Simulation summary

Task: estimate the r2SCAN+rVV10 result for the reaction Y(MeCp)3 → C18H20Y* + H* (by C-H scission; Y(MeCp)3 = tris(methylcyclopentadienyl)yttrium) on clean (110) surface of tungsten (1.13 nm² cell) (remark: not checked against measurements).
Answer: reaction energy (from the separated reactants to the adsorbed products, with the surface annealed) -5.24 eV

Q: What does ωB97M-V//r2SCAN+rVV10 give for the reaction [C7H18NO2Si]* + Ru(tmm)(CO)3 → [C7H18NO2Si]Ru(tmm)(CO)2* + CO (Ru(tmm)(CO)3 = tricarbonyl(trimethylenemethane)ruthenium) at a full inhibitor layer of (3-aminopropyl)triethoxysilane (bound by APTES + H* → SiC7H18NO2* + C2H6O; 0.7 per nm²) on methylated a-SiO2 (SiOCH model) with 2.8 Si-CH3 and 1.4 OH per nm² (1.45 nm² cell) (remark: not checked against measurements; one patch of a glass that a learned potential made; the slab may have a lower form)?
A: The reaction energy (from the separated reactants to the adsorbed products) is -0.06 eV and the reaction energy (from the separated reactants to the separated products) is 0.14 eV.

Q: What does rev-vdW-DF2//r2SCAN+rVV10 give for the reaction Mo(C6H6)2 → Mo(C6H6)* + C6H6 on amorphous TiO2 with 4.1 OH/nm² (1.46 nm² cell) (remark: not checked against measurements; a structure isn't fully relaxed; its electronic state is in doubt; one patch of a glass that a learned potential made)?
A: The reaction energy (from the separated reactants to the adsorbed products) is -0.17 eV.

Q: What does ωB97M-V//r2SCAN+rVV10 give for the reaction O-H* + Hf(OiPr)4 → O-Hf(OiPr)3* + iPrOH (Hf(OiPr)4 = tetraisopropoxohafnium) on amorphous HfO2 with 6.7 OH/nm² (2.39 nm² cell) (remark: not checked against measurements; one patch of a glass that a learned potential made)?
A: The reaction energy (from the separated reactants to the adsorbed products) is -2.95 eV, the reaction energy (from the separated reactants to the separated products) is -2.01 eV, the reaction energy (from the separated reactants to the separated products, with the surface annealed) is -2.12 eV and the desorption energy of the gaseous product is 0.94 eV.

Task: estimate the optB88-vdW//r2SCAN+rVV10 result for the reaction C8H11O2Si* + H2 → C8H12O2Si + H* at a full inhibitor layer of trimethoxy(phenyl)silane (bound by SiPh(OMe)3 → SiC8H11O2* + CH3O*; 1.1 per nm²) on clean (100) surface of TiN (1.78 nm² cell) (remark: r2SCAN+rVV10 missed its lab check on layers' densities and losses; other bonds change too).
Answer: reaction energy (from the separated reactants to the separated products) 2.47 eV

Q: What does rev-vdW-DF2//r2SCAN+rVV10 give for the reaction C4H12NSi* + H2 → C4H13NSi + H* at a full inhibitor layer of bis(dimethylamino)dimethylsilane (bound by SiMe2(NMe2)2 + H* → SiC4H12N* + C2H7N; 2.0 per nm²) on a-MoO3 surface (4.1 OH nm⁻²) representing the native oxide of molybdenum (1.46 nm² cell) (remark: r2SCAN+rVV10 missed its lab check on layers' densities and losses; one patch of a glass that a learned potential made)?
A: The reaction energy (from the separated reactants to the separated products) is 1.71 eV.

Task: estimate the r2SCAN+rVV10 result for the reaction [C4H9S]* + AlH3(NMe3) → H* + [C4H9S]AlH2(NMe3)* (AlH3(NMe3) = trihydrido(trimethylamine)aluminium) at a full inhibitor layer of butanethiol (bound by BuSH → C4H9S* + ½ H2; 5.7 per nm²), less one molecule per cell, on clean (0001) surface of ruthenium (1.57 nm² cell) (remark: not checked against measurements; other bonds change too).
Answer: reaction energy (from the separated reactants to the adsorbed products) -2.67 eV and reaction energy (from the separated reactants to the separated products) 0.75 eV

Q: What does r2SCAN+rVV10 give for the reaction MoCl5 → MoCl4* + Cl* at a full inhibitor layer of butanethiol (bound by BuSH → C4H9S* + ½ H2; 5.6 per nm²), less one molecule per cell, on clean (110) surface of copper (1.08 nm² cell) (remark: not checked against measurements; the inhibitors move aside, over an unknown barrier)?
A: The reaction energy (from the separated reactants to the adsorbed products) is -3.57 eV.

Q: What does ωB97M-V//r2SCAN+rVV10 give for the reaction O-H* + HfCl4 → O-HfCl3* + HCl at a full inhibitor layer of (dimethylamino)trimethylsilane (bound by SiMe3(NMe2) + H* → SiC3H9* + C2H7N; 3.4 per nm²), less one molecule per cell, on dimerized Si(100)-(2×1) slab bearing one OH per dimer along one side of the row and one H per dimer along the other (1.18 nm² cell) (remark: not checked against measurements)?
A: The reaction energy (from the separated reactants to the separated products) is -0.61 eV.

Q: What does r2SCAN+rVV10 give for the reaction Co(C5H5)* + H2 → CoH* + CpH on amorphous Al2O3 with 7.2 OH per nm², carrying the product of O-H* + CoCp2 → O-Co(C5H5)* + CpH (1.11 nm² cell) (remark: not checked against measurements; its electronic state is in doubt; one patch of a glass that a learned potential made; the precursor's own reaction is doubtful; the reference surface isn't in its lowest form; the reference surface relaxed to a lower form; the slab has a lower form; the surface rearranged as it relaxed)?
A: The reaction energy (from the separated reactants to the adsorbed products) is 0.48 eV, the reaction energy (from the separated reactants to the separated products) is 1.04 eV and the desorption energy of the gaseous product is 0.56 eV.

Q: What does r2SCAN+rVV10 give for the reaction [C6H5N]H* + AlCl3 → [C6H5N]AlCl2* + HCl at a full inhibitor layer of aniline (bound by aniline → C6H6N* + ½ H2; 2.6 per nm²) on clean (110) surface of molybdenum (1.54 nm² cell) (remark: not checked against measurements)?
A: The reaction energy (from the separated reactants to the separated products) is 0.72 eV.

Q: What does HSE06-D3(BJ)//r2SCAN+rVV10 give for the reaction Ru(EtCp)* + H2 → RuH* + EtCpH on amorphous Si3N4 with 4.3 NH2 and 4.3 NH per nm², carrying the product of N-H* + Ru(EtCp)(NC4H4) → N-Ru(EtCp)* + pyrrole (1.16 nm² cell) (remark: not checked against measurements; its edge-sharing tetrahedra may be unusually reactive; one patch of a glass that a learned potential made; the precursor's own reaction is doubtful; the slab has a lower form)?
A: The reaction energy (from the separated reactants to the adsorbed products) is 0.58 eV, the reaction energy (from the separated reactants to the separated products) is 2.96 eV, the reaction energy (from the separated reactants to the separated products, with the surface annealed) is 2.55 eV and the desorption energy of the gaseous product is 2.38 eV.